HSE run on NbW₃ (Immm) finished: density of states N(E) averaged over approximately EF ± 0.2 eV = 0.307 states/eV per atom, average Fermi velocity = 9.002 10⁵ m/s
GGA-PBEsol run on Ca₂P (I4₁/amd) finished: density of states N(E) averaged over approximately EF ± 0.2 eV = 0.939 states/eV per atom, polarization-averaged intraband plasma energy = 1.535 eV, in-plane Drude plasma frequency = 1.486 eV, intraband plasma energy for polarisation parallel to the c axis = 1.630 eV, ρ × λ (directional average) = 30.68 10⁻¹⁶ Ω m², ρ0λ within the basal plane = 29.62 10⁻¹⁶ Ω m²
GGA-PBEsol run on MgSn₅ (P-62m), +2.25% uniaxial strain along [0001] finished: density of states N(E) averaged over approximately EF ± 0.2 eV = 0.500 states/eV per atom, longitudinal stress in uniaxial tension (+) or compression (−) = 1.483 GPa
SOGGA run on MnIr2Al3 (P4/mmm) finished: density of states N(E) averaged over approximately EF ± 0.2 eV = 0.443 states/eV per atom, spin polarization around the Fermi energy = -72.99 %, largest single-site spin moment (m_max) = 1.618 Bohr magnetons
DFT-LDA run on HfWC (P31m) finished: density of states N(E) averaged over approximately EF ± 0.2 eV = 0.472 states/eV per atom
r2SCAN+SOC run on ScPt₂Ga (P6₃/mmc) finished: density of states N(E) averaged over approximately EF ± 0.2 eV = 0.529 states/eV per atom
rVV10 run on titanium tritelluride (P2₁/m), at 2 GPa finished: density of states N(E) averaged over approximately EF ± 0.2 eV = 0.398 states/eV per atom
GGA-PBEsol run on Be5Co (F-43m) finished: density of states N(E) averaged over approximately EF ± 0.2 eV = 0.456 states/eV per atom, polarization-averaged intraband plasma energy = 4.933 eV, ρ × λ (directional average) = 8.537 10⁻¹⁶ Ω m²